{"compound": "cubic Mg3CdTe4", "space_group": "P-43m, #215", "system": "Re substitutional on Mg (Re_Mg), an ordered alloy", "method": "DD-RSH-CAM", "shortest Re–Te separation, defect charge 0 [Å]": 2.78, "off-center displacement of Re (charge state 0) [Å]": 0.00, "shortest Re–Te separation, defect charge -1 [Å]": 2.75, "off-center displacement of Re (charge state -1) [Å]": 0.00}